## BSe (space group Fmm2), free-standing 2D crystal, thickness of 2 layers
v2-sregTM results
remark: doubtful: the result may owe much to the strain of another method's geometry
calculated minimum vertical band gap: 3.084 eV